Al3Nb3N8 (Pm) by rev-vdW-DF2 → hole mass (harmonic mean over directions) 1.269 m_e
Ag2 F3 N3 Nb2 (C2, no. 5) by r2SCAN meta-GGA (remark: doubtful) → hole mass (harmonic mean over directions) 0.833 m_e
In4 S1 Te3 (Pm, no. 6) by RPBE (remark: doubtful: the gap is so narrow that the bands may be inverted) → hole mass (harmonic mean over directions) 0.205 m_e
Li1 Na3 Nb4 O12 (R3, no. 146) by GGA-PBE → hole mass (harmonic mean over directions) 3.229 m_e, energy of mixing from LiNbO3 and NaNbO3 in the R-3 structure 5.549 meV/atom
BiOI (Pnma) by r2SCAN meta-GGA → hole mass (harmonic mean over directions) 0.795 m_e, highest zone-centre vibration of the computed cell 506.8 cm⁻¹
Cd6Zn4S6TeSe3 (P1) by GGA-PBEsol → hole mass (harmonic mean over directions) 0.232 m_e, energy of mixing from Cd3Zn2S3Se2 and Cd3Zn2S3Te2 in the Cm structure 0.353 meV/atom
Ca1 O12 Pb2 Sr1 Ti4 (I4/mmm, no. 139) by r2SCAN meta-GGA (remark: doubtful) → hole mass (harmonic mean over directions) 1.410 m_e
Cs2 Hg1 S1 Te1 (Pmc2_1, no. 26) by GGA-PBEsol → hole mass (harmonic mean over directions) 1.119 m_e, energy of mixing from Cs2HgS2 and Cs2HgTe2 in the Pbam structure 12.29 meV/atom
Mo1 S1 Se1 (Pm, no. 6), 2D form, 1L by DFT-LDA (remark: doubtful) → hole mass (harmonic mean over directions) 0.645 m_e
Ge1 O8 Si1 Sn1 Zr1 (P-1, no. 2) by GGA-PBE → hole mass (harmonic mean over directions) 1.811 m_e
Ge2 N1 O1 P1 (Cc, no. 9) by AM05 → hole mass (harmonic mean over directions) 1.384 m_e
Cl1 Ga1 Te1 (Pnnm, no. 58), 2D form, 1L by SCAN → hole mass (harmonic mean over directions) 0.295 m_e
Au2 Cl5 I1 Rb2 (P1, no. 1) by GGA-PBEsol → hole mass (harmonic mean over directions) 0.197 m_e, energy of mixing from RbAuI3 and RbAuCl3 in the C2/m structure -3.082 meV/atom
Y3Ga2InN6 (Cm) by TPSS → hole mass (harmonic mean over directions) 0.687 m_e
Bi1 I6 Sb1 (P312, no. 149) by GLLB-SC → hole mass (harmonic mean over directions) 0.838 m_e
Br8 Hf1 Zr1 (P2, no. 3) by DFT-LDA (remark: doubtful) → hole mass (harmonic mean over directions) 1.276 m_e
Ba1 Cl1 P1 (Cc, no. 9) by LAK → hole mass (harmonic mean over directions) 1.240 m_e
BiAsSe2Te (R3m), sheet, 1 layer by DFT-LDA → hole mass (harmonic mean over directions) 0.655 m_e
zinc orthosilicate (Zn2SiO4) (Pbam, no. 55) by r2SCAN+D3(BJ) → hole mass (harmonic mean over directions) 1.179 m_e
Cd1 S1 Se1 Te2 Zn3 (Pmm2, no. 25) by GGA-PBE → hole mass (harmonic mean over directions) 0.189 m_e, shear modulus (Hill average) 21.71 GPa, Young's modulus (Hill average) 56.65 GPa, highest zone-centre vibration of the computed cell 256.7 cm⁻¹, energy of mixing from Cd4SSeTe2 and Zn4SSeTe2 in the Pmm2 structure 6.769 meV/atom, Poisson's ratio (Hill average) 0.305
Li3 P1 S1 Se3 (Cm, no. 8) by PBE+D4 → hole mass (harmonic mean over directions) 0.961 m_e, energy of mixing from Li3PS4 and Li3PSe4 in the I-42m structure 1.029 meV/atom
As1 Hg3 I1 S1 Se3 (P6_3mc, no. 186) by PBE+D3(BJ) (remark: doubtful) → hole mass (harmonic mean over directions) 1.262 m_e
Ga1 In3 S4 (Pm, no. 6) by PBE+D3(BJ) → hole mass (harmonic mean over directions) 0.278 m_e, shear modulus (Hill average) 17.92 GPa, Young's modulus (Hill average) 44.96 GPa, highest zone-centre vibration of the computed cell 325.3 cm⁻¹
Ba4Ge2Se4Te3S (Pm) by r2SCAN meta-GGA → hole mass (harmonic mean over directions) 0.577 m_e, energy of mixing from Ba2GeSe2Te2 and Ba2GeSe2S2 in the P21/m structure 7.533 meV/atom
Br6 Cd1 Hg3 I2 (Pmm2, no. 25) by PBE+D3(BJ) → hole mass (harmonic mean over directions) 0.632 m_e, energy of mixing from CdHg3I8 and CdHg3Br8 in the Pmm2 structure -3.525 meV/atom
S1 Te1 W1 (C2/m, no. 12), 2D form, 1L by PBE+D3(BJ) → hole mass (harmonic mean over directions) 1.798 m_e
Ag6 In1 Li1 O4 (R-3m, no. 166) by GGA-PBE → hole mass (harmonic mean over directions) 0.619 m_e, shear modulus (Hill average) 3.05 GPa, Young's modulus (Hill average) 8.99 GPa, elastic constant C11 67.85 GPa, elastic constant C12 64.10 GPa, elastic constant C13 57.16 GPa
Cl6 Si1 Zn1, 2D form by r2SCAN meta-GGA → hole mass (harmonic mean over directions) 1.912 m_e
Al2 As1 In1 Sb2 (Cm, no. 8) by revTPSS (remark: doubtful) → hole mass (harmonic mean over directions) 0.151 m_e
Ge2COS (Cc) by LAK → hole mass (harmonic mean over directions) 1.755 m_e
Ge1 Mg2 N4 Si1 (Pc, no. 7) by PBE+D3 → hole mass (harmonic mean over directions) 1.588 m_e
La8 O8 S1 Se2 Te1 (C2/m, no. 12) by GGA-PBE → hole mass (harmonic mean over directions) 0.834 m_e